rhombohedral MoS$_2$, gadolinium dopant on a molybdenum site (GdMo), growth conditions chosen to minimise the dopant's formation energy, chemical potentials of -6.14 eV (Gd) and -2.97 eV (Mo) referenced to the elements by r2SCAN+rVV10 with HSE06 band edges (remark: the guest's 4f shell is frozen; not checked against measurements) → formation energy with Fermi level at valence band top (charge -1) 4.52 eV, formation energy with Fermi level at valence band top (charge -2) 5.33 eV, formation energy with Fermi level in mid gap 3.81 eV
HfZrO$_4$ in Pc, #7, nitrogen dopant on an oxygen site (NO), on the O sublattice with 2 Hf and 1 Zr neighbours, average bond length 2.11 Å, total magnetization 1 μB for q = +2 and 0 μB for q = +1, in a metastable structure at q = +2 by DD-r2SCAN (remark: such values missed their lab check) → emission width at 0 K (electron capture at charge +2) 0.57 eV
tetragonal SrTiO$_3$(001) with SrO termination, initially bare, after uptake of 2.5 HBr/nm², 1.21 nm² supercell by r2SCAN+rVV10 → mean Bader charge before the modification (surface O bonded to 1 H of the added atoms) -1.39 e, mean Bader charge after the modification (surface O bonded to 1 H of the added atoms) -1.39 e, mean length of the intact back bonds to Sr, Ti before the modification (surface O bonded to 1 H of the added atoms) 2.504 Å, mean length of the intact back bonds to Sr, Ti after the modification (surface O bonded to 1 H of the added atoms) 2.480 Å
Si(100)-(2×1):Cl with one Cl on each dimer atom, etch step F(g) → F (on its neighbour Si), with the surface's Si-Si (the named bond) parted (the first reaction of F• near the Si-Si dimer bond of (*Si)2(*SiCl)SiCl), 1.18 nm² supercell by r2SCAN+rVV10 → zero-point correction to the reaction energy (from the separated reactants to the product) 0.06 eV
Si$_2$N$_2$O in Cmc2$_1$, #36, copper dopant on a silicon site (CuSi), total spin moment of 4 μB in the +1 charge state and 3 μB in the 0 charge state by HISS (remark: such values missed their lab check) → vertical emission energy if radiative (electron capture at charge +1) 5.39 eV, vertical photoionization energy (electron release from charge 0) 7.33 eV, vertical emission energy if radiative (hole capture at charge 0) 0.10 eV, vertical photoionization energy (hole release from charge +1) 2.04 eV
hydroxylated β-Ga$_2$O$_3$(010) at a terminal OH coverage of 5.8 nm⁻² and a bridging OH coverage of 5.8 nm⁻², C atom (in C4H10AlO; bonded to H, O and 2 C) of the adsorbed product of the step O-H* + AlMe2(OiPr) → O-AlMe(OiPr)* + CH4, adsorption density 0.73 nm⁻² by r2SCAN on r2SCAN+rVV10 geometries (remark: the product may have lower forms) → Bader charge of C (ground state) 0.49 e, Bader charge of C (with the core hole, counting its charge) -0.57 e, adsorbate's gain of Bader electrons with the core hole (which overstates the charge transfer) 0.14
gas-phase reaction of Cp2MoH2 with TiCl$_4$ to give Cp2Mo(H)Cl and TiHCl$_3$ by transition-state theory with Eckart tunneling on PW6B95-D3(BJ)//ωB97X-D3(BJ) (remark: not checked against measurements) → log10 of the rate constant in cm³ molecule⁻¹ s⁻¹ (100 °C, high-pressure limit) -25.3, log10 of the rate constant in cm³ molecule⁻¹ s⁻¹ (200 °C, high-pressure limit) -23.2, log10 of the rate constant in cm³ molecule⁻¹ s⁻¹ (300 °C, high-pressure limit) -21.8, log10 of the rate constant in cm³ molecule⁻¹ s⁻¹ (400 °C, high-pressure limit) -20.9
HfSiO4 in I41/amd, Y on Hf's site next to interstitial H, charge -1, spin 1/2, about C1 symmetry, nucleus: O with 1 Si at 1.65 Å and 2 Hf at 2.13 to 2.20 Å, 2.11 Å from the atom with the most spin by HSE06 (remark: this charge is never the stable one) → isotropic ¹⁷O hyperfine coupling a -33.0 MHz, axial ¹⁷O hyperfine coupling b (A∥ = a + 2b) -9.05 MHz, net spin on the atom (in its Voronoi cell) 0.050 electrons, net s spin on the atom (in its PAW sphere) 0.004 electrons, net p spin on the atom (in its PAW sphere) 0.041 electrons
SiO$_2$(101) (α-cristobalite, 4.9 single silanols/nm²), loss peak (mostly the O-H stretch of OH bonded to Hf; the lower in wavenumber of 2 such) in the infrared difference spectrum (after less before, reacting groups only, field normal to the surface, 20 cm-1 line width) of the step Hf-O-H* + InMe3 → Hf-O-InMe2* + CH4 (earlier: HfCl4 binds at O-H and loses Cl as HCl, then H2O replaces the grafted group's Cl with OH, releasing HCl (three times)), 1.6 nm² surface cell by r2SCAN+rVV10 (remark: not checked against measurements; the product may have lower forms) → infrared intensity lost (per cell, as that of one line of the same height) 19 km/mol
the gas-phase ligand exchange Rh(hfac)(CO)2 + SiH(CH3)3 → RhH(CO)2 + Si(CH3)3(OC(CF3)(CHC(CF3)(O))), hfac: hexafluoroacetylacetonate by transition-state theory with Eckart tunneling on ωB97M-V//ωB97X-D3(BJ) (remark: not checked against measurements) → log10 of the rate constant in cm³ molecule⁻¹ s⁻¹ (100 °C, high-pressure limit) -28.1, log10 of the rate constant in cm³ molecule⁻¹ s⁻¹ (200 °C, high-pressure limit) -25.4, log10 of the rate constant in cm³ molecule⁻¹ s⁻¹ (300 °C, high-pressure limit) -23.6, log10 of the rate constant in cm³ molecule⁻¹ s⁻¹ (400 °C, high-pressure limit) -22.4
Ag located at the Σ5 (001) twist grain boundary of bcc Mo, Mo substitutional site, 0.4 Å off the boundary plane, 1 solute/0.99 nm² by r2SCAN (remark: this method missed its lab check) → segregation energy from a substitutional site in bulk Mo (negative if bound) -0.80 eV
amorphous In-Zn oxide (In:Zn = 5:1), O atom (bonded to 2 In and 2 Zn; 1.72 Å from the defect) at an O vacancy (charge +2; the missing O was bonded to 3 In and 1 Zn; nearest metals Zn at 1.3 Å, In at 2.3 Å, In at 2.4 Å, In at 2.9 Å and Zn at 3.2 Å) by HSE06 on r2SCAN geometries (remark: such values missed their lab check; a learned potential made the glass; includes a lasting rearrangement of the glass) → quadrupole coupling C_Q of ¹⁷O 2.51 MHz
an N vacancy with added F near the interface of Si2N2O on Si(001), 0.2 Å into the Si from interface 1 by HSE06 (remark: one site in one model; not checked against measurements) → binding energy (positive if bound) relative to interstitial F 3.3 Å into the amorphous Si2N2O (Fermi level at the CBM of Si) 1.38 eV
amorphous mixed oxide of indium, gallium and zinc in the atomic proportions 5:1:3, O atom (of a hydroxyl; neighbours Zn at 2.15 Å (which has 4 O), In at 2.22 Å (6 O), Zn at 2.33 Å (5 O); H at 0.968 Å; 0.97 Å from the defect) at interstitial H (charge -1; as a hydroxyl; nearest metals Zn at 2.5 Å, Zn at 2.8 Å, In at 2.8 Å, In at 2.8 Å and Zn at 2.8 Å) by r2SCAN (remark: not checked against measurements; a learned potential made the glass; it may ionize in a larger cell; metals trap two of the electrons, and in HSE06 such forms are almost never as stable as charge +1; includes a lasting rearrangement of the glass; without the cell's charged background, about 0.2 eV higher per unit of positive charge; with the core hole its sign may differ) → initial-state O 1s binding-energy shift (relative to its element's mean in the defect-free film) 0.51 eV, initial-state O 1s binding-energy shift (relative to the same atom without the defect) 1.09 eV
pristine platinum (111) substrate, Hf atom (bonded to 4 Cl, and to 2 Pt of the surface) of intact adsorbed HfCl4, adsorption density 0.94 nm⁻² by RPBE ΔSCF on r2SCAN+rVV10 geometries (remark: its lab check passed, but had no case like this; its calibration, in a metal, may not carry over; less sure for a transition metal in a compound) → core-level Hf 4f7/2 binding energy (from the Fermi level, calibrated to one measured line) 15.66 eV
Zn$_2$SnO$_4$ (P$_{4122}$) doped with Cl on 1.56% of the O sites (7.7×10²⁰ cm⁻³), periodic array of neutral dopants, site beside 3 Zn and 1 Sn, at the undoped r2SCAN lattice, no spin-orbit coupling by TASK on r2SCAN geometries (remark: not checked against measurements) → dopant scattering potential for electrons (rms matrix element times cell volume, between states 0.63 Å⁻¹ apart and 1.11 eV from the band edge) 36 eV Å³